Simulation summary

Formula	Space group	System	Functional	Remark	e²qQ/h of ²⁷Al [MHz]
alpha-Al2O3	R-3c	As on Al's site, charge +1, spin 1/2, about C3 symmetry, nucleus: Al with 6 O at 1.85 to 1.97 Å, 3.54 Å from the atom with the most spin, mean of 3 alike	DD-PBE0 on HSE06 geometries	this charge is never the stable one; the sign means little, as η is near 1	2.03